First-principles data

| compound | system | functional | remark | result |
|---|---|---|---|---|
| dissociation of adsorbed MoO₂Cl₂ into adsorbed MoOCl₂ and O on O-precovered Mo(321) (10.8 O atoms per nm²) | 1.11 nm² cell | harmonic transition-state theory on optB88-vdW//rev-vdW-DF2 | the same calculation in rev-vdW-DF2 missed its lab check on clean surfaces' barriers; the layer rearranges into a higher form than its reference, and a lower one may exist; an adsorbed state may be short-lived; the barrier may be far too high, as the path may not begin at the reactant's lowest pose; the saddle has no imaginary mode on a rigid slab; an earlier saddle may be higher; may be too fast, as any rise to the separated fragments isn't counted | decadic logarithm of the forward rate coefficient in s⁻¹ at 200 °C 5.3; decadic logarithm of the forward rate coefficient in s⁻¹ at 300 °C 6.6; decadic logarithm of the forward rate coefficient in s⁻¹ at 400 °C 7.6 |
| near-interfacial V_O in model 2 of an amorphous SiO₂/InGaZnO₄ bilayer, both layers amorphous | 2.1 Å into the amorphous InGaZnO4 from interface 2, total charge 0, reaction: the O vacancy + H2 → 2 H on its cations | HSE06 + transition-state theory with a kT/h prefactor | one path at one site in one model; the H2 is bound to the site; not checked against measurements | log10 of the ZPE-corrected reverse rate constant in s⁻¹ at 125 °C -2.1; log10 of the ZPE-corrected reverse rate constant in s⁻¹ at 400 °C 4.3 |
| trimethylgallium, Ga(CH3)3, on bare Ru(0001) | coverage 0.99 per nm², intact | RPA@PBEsol//r2SCAN+rVV10 | not checked against measurements; at best metastable, as a reacted form is lower in r2SCAN+rVV10 | adsorption energy (negative if bound) -1.22 eV |
| reaction BeCl₂(cr) = BeCl₂(g) | chain structure, space group Ibam, 2 formula units per primitive cell | rev-vdW-DF2 | this method missed its lab check on differences between like compounds | zero-point energy change on sublimation -3.6 kJ/mol |